Calculated properties

Crystal & Space group & Case & Theory & Remark & Result \\
\hline
[GeCl₂(OH)₂]2− in water & - & seesaw geometry, singlet state & B3LYP-D4/C-PCM with no outer waters & - & highest vibrational wavenumber in the harmonic approximation 3746 1/cm \\
non-crystalline Si₂N₂O & - & reaction Si-O + CH3OH → Si-OCH3 + H-O of one molecule with one Si-O bond, one bond chosen as representative, 1.64 Å long, coordination 1 O + 3 N at the attacked Si and 2 Si at the leaving O, angle at that O 128° & r2SCAN+rVV10 & barely checked against measurements; a learned potential made the glass; probably about 0.2 eV too low, to judge by coupled cluster on molecules; the attacked bond doesn't fully break & energy of the activated complex relative to the free gas and the bare glass 3.33 eV \\
zircon-type ZrSiO₄ & - & pair made of substitutional fluorine on the oxygen site and substitutional nitrogen on the oxygen site, charge +1, spin 1/2, about Cs symmetry, nucleus: O with 1 Si at 1.62 Å and 2 Zr at 2.13 to 2.28 Å, 2.85 Å from the atom with the most spin, mean of 2 alike & r2SCAN on HSE06 geometries & - & oxygen-17 quadrupole coupling constant (QCC) -2.59 MHz; Voronoi spin population of the atom 0.014 electrons \\
HBr-mediated In–O bond scission in the In₂O₃ model cluster In(OH)₂(H₂O)-OIn(OH)₂(H₂O) in water & - & 3 additional explicit water molecules, 1 M preassociated etchant, incoming ligand binds to the metal first & r2SCAN-D4/SMD//B3LYP-D4 & this method missed its lab check; includes the metal's uptake of water; the metal may hold too few waters; forms with a further bridge, which can be much lower, were left out & G(reactant complex) − G(separated reactants) at 25 °C -105.9 kJ mol⁻¹ \\
wurtzite AlN & P6₃mc & pair made of substitutional gallium on the aluminum site and a vacancy on the nitrogen sublattice, charge -2, spin 1/2, about Cs symmetry, nucleus: Al with 3 N at 1.94 to 1.96 Å, 2.71 Å from the atom with the most spin, mean of 2 alike & DD-PBE0 on HSE06 geometries & - & ²⁷Al nuclear quadrupole coupling constant (NQCC) 6.51 MHz; Voronoi spin population of the atom 0.178 electrons \\
amorphous Si₂₈B₂₄N₅₄C₈H₁₀ cell representing SiBCN with 8 at.% H & - & reaction Si-N + HBr → Si-Br + H-N of one molecule with one Si-N bond, lowest value found among bonds of this type & rev-vdW-DF2 on r2SCAN+rVV10 geometries & the same calculation in r2SCAN+rVV10 missed its lab check on reaction energies; the glass is a bond-switching model; this glass's gap and easiest reactions may be those of defects & overall reaction energy from the free gas molecule and guest-free glass to the product (negative if downhill) -1.19 eV \\
amorphous SiO₂ with a free OH coverage of 1.4 per nm² & - & ligand transfer O* + TaF5 → O-TaF4* + F*, which hands F to a top Si atom (originally bonded to 4 O), cell area 1.45 nm² & rev-vdW-DF2//r2SCAN+rVV10 & not checked against measurements; one patch of a glass that a learned potential made; the site is in a strained three-membered ring; the surface is metastable, as it has a lower form & initial-state adsorption energy E_ads (negative values indicate binding) -1.08 eV; reaction energy ΔE = E(product) − E(separated reactants), most favorable site found -2.06 eV \\
3C-SiC (F-43m) with Mg on 1.56% of the C sites (7.6×10²⁰ cm⁻³) & - & periodic array of neutral dopants, at the undoped r2SCAN lattice, site symmetry 3m, no spin-orbit coupling & LAK on r2SCAN geometries & not checked against measurements; another form is close in energy, and other methods may prefer it; one dopant per cell can't show mixed charge states & number of delocalized host-band carriers per dopant atom 0.00 \\
gas-phase ligand exchange between SnH₃Cl and BH₃ to form SnH₄ and BH₂Cl & - & - & r2SCAN-D4//ωB97X-D3(BJ) & not checked against measurements & 298 K activation enthalpy for the singlet channel measured from the separated-reactant asymptote -9.1 kJ mol⁻¹ \\
gaseous P(SH)2 & - & name: bis(sulfanyl)phosphorus & G0W0@ωB97X-D3(BJ)//ωB97X-D3(BJ) & not checked against measurements & binding energy of occupied level 7 counted down from the HOMO, degenerate levels counted once 11.9 eV; binding energy of occupied level 8 counted down from the HOMO, degenerate levels counted once 12.8 eV; binding energy of occupied level 9 counted down from the HOMO, degenerate levels counted once 14.0 eV; binding energy of occupied level 10 counted down from the HOMO, degenerate levels counted once 14.9 eV; binding energy of occupied level 11 counted down from the HOMO, degenerate levels counted once 17.9 eV; binding energy of occupied level 12 counted down from the HOMO, degenerate levels counted once 18.5 eV \\
bare anatase TiO₂(101) surface & - & reaction Ti(CF3COO)* + CF3COOH(g) → Ti(CF3COO)2* + H* (on O) at a top Ti atom (originally bonded to 5 O), cell area 1.55 nm² & r2SCAN+rVV10 & not checked against measurements; a state may be metastable & ligand uptake energy (negative = exothermic) -0.94 eV \\
HCO(ads) on CO-precovered Rh(211) with a CO areal density of 9.4 × 10^14 cm⁻² & - & A = 1.07 nm² & r2SCAN+rVV10//rev-vdW-DF2 & the same calculation in rev-vdW-DF2 missed its lab check on clean surfaces; the slab's lower magnetic state isn't used & reaction energy to form it from the gases CH₄, H₂O and H₂ 1.74 eV; ΔE_ads relative to the clean surface (positive = weaker adsorption) 0.78 eV \\
monoclinic ZrO₂ & P2₁/c & substitutional chromium on the zirconium site, charge +1, spin 1/2, about C1 symmetry, nucleus: Zr with 7 O at 2.06 to 2.31 Å, 3.33 Å from the atom with the most spin & r2SCAN on HSE06 geometries & hardly checked against measurements for such a metal; the isotropic part is numerically unsure by about 3 MHz; the isotropic part lacks core polarization; in a test radical the isotropic part was over 25% off the all-electron value & ⁹¹Zr isotropic hyperfine coupling constant -9.06 MHz \\
Al diffusion along the coincidence interface of Cu(111) with N-terminated wurtzite AlN(000-1) & - & periodic interface cell with 13:9 surface cells, 13.9° between the lattices, AlN strain -2.2% × -2.2% & RPBE & the same calculation in r2SCAN missed its lab check; an idealized interface; the cell's two interfaces act on each other across the thin layer & energy of substitutional Al above the most favourable Al configuration there 0.09 eV; E(Al_Cu + V_Cu pair) − E(most stable Al state there) 0.00 eV; energy of interstitial or interstitialcy Al above the most favourable Al configuration there 0.35 eV \\
2H-MoS2 (P63/mmc) with Re on 12.5% of the Mo sites (2.3×10²¹ cm⁻³) & - & bulk layered crystal, periodic array of neutral dopants, at the undoped r2SCAN+rVV10 lattice, no spin-orbit coupling & TASK on r2SCAN+rVV10 geometries & not checked against measurements & energy of the conduction valley at K relative to the valley between Γ and K (undoped host) -0.072 eV; change on doping in the energy of the conduction valley at K relative to the valley between Γ and K -0.039 eV \\
Fe & Im3̄m & (110) cleavage with H occupying interstitial sites on the fracture plane, 4.55 H atoms/nm² (1 per 4 primitive surface cells), charge-neutral supercell, cleaved between atomic layers 1.97 Å apart & r2SCAN+rVV10 on rescaled PBEsol geometries & not checked against measurements & energy per unit cross-sectional area to cleave into two relaxed surfaces 5.09 J m-2 \\
non-crystalline In-Ga oxide of metal composition In:Ga = 3:1 & - & In atom (with a share of the trapped electrons; neighbours O at 2.15, 2.24, 2.29 and 2.29 Å; nearest metal In at 2.88 Å; 2.81 Å from the defect) at interstitial H (charge -1; as a hydroxyl; nearest metals In at 2.5 Å, Ga at 2.7 Å, In at 2.8 Å, In at 2.8 Å and In at 3.1 Å) & HSE06 on r2SCAN geometries & such values missed their lab check, which had only other elements; a learned potential made the glass; metals trap two of the electrons, and in HSE06 such forms are almost never as stable as charge +1 & ¹¹⁵In NMR quadrupolar coupling parameter C_Q -365 MHz; asymmetry parameter of the nuclear quadrupole interaction 0.54 \\
alpha-GaN & - & substitutional ruthenium on the gallium site, charge -1, spin 2, about Cs symmetry, nucleus: N with 3 Ga at 1.90 Å and 1 Ru at 2.15 Å, 2.15 Å from the atom with the most spin, mean of 2 alike & DD-PBE0 on HSE06 geometries & the ground state is unsure & isotropic part of the nitrogen-14 hyperfine tensor 4.72 MHz; ¹⁴N anisotropic hyperfine constant b (A∥ = a + 2b) 0.80 MHz; ¹⁴N quadrupole coupling constant e²qQ/h -0.90 MHz; Voronoi spin population of the atom 0.165 electrons \\
m-HfO₂ & - & pair made of substitutional barium on the hafnium site and substitutional fluorine on the oxygen site, charge 0, spin 1/2, on the O site with 3 Hf at a mean 2.08 Å, about C1 symmetry, nucleus: Hf with 7 O at 1.98 to 2.36 Å, 2.27 Å from the atom with the most spin & HSE06 & this charge is never the stable one; the isotropic part lacks core polarization & ¹⁷⁷Hf isotropic hyperfine parameter a_iso -20.8 MHz; axial part (A∥ − A_iso)/2 of the ¹⁷⁷Hf hyperfine tensor -0.62 MHz \\
diffusion of the interstitial H in bulk IrAl & - & - & r²SCAN & this method missed its lab check & barrier to migration 0.56 eV \\
non-crystalline Ga-Zn oxide of metal composition Ga:Zn = 5:1 & - & O atom (bonded to 2 Ga and 1 Zn; 2.99 Å from the defect) at an O vacancy (charge +2; the missing O was bonded to 3 Ga; nearest metals Ga at 2.0 Å, Ga at 2.2 Å, Ga at 2.2 Å, Ga at 3.1 Å and Ga at 3.6 Å) & HSE06 on r2SCAN geometries & such values missed their lab check; a learned potential made the glass & nuclear quadrupole coupling constant C_Q of ¹⁷O 5.48 MHz \\
ZrN & Fm-3m & Be on Zr's site & optB86b-vdW on r2SCAN geometries & not checked against measurements & Be impurity formation energy, referenced to bulk Be and bulk Zr 3.11 eV \\
surface reaction Ru(acac)2(CO)₂* -> Ru(CH₃C(O)CHC(CH₂)O)(acac)(CO)₂* + H* on the (101̄5) surface of Ru precovered with 5.9 CO per nm² & - & 1.69 nm² cell, acac: acetylacetonate & harmonic transition-state theory on rev-vdW-DF2 & this method missed its lab check on clean surfaces' barriers; any barrier to entering the layer is left out; may be too fast, as any rise to the separated fragments isn't counted & log10(reaction probability per collision from the gas) at 300 °C, site blocking by the layer ignored 0.0 \\
zinc-blende BP & - & substitutional iridium on the boron site & HSE06 & a charge may not be stable & most positive thermodynamically stable charge state 2 e \\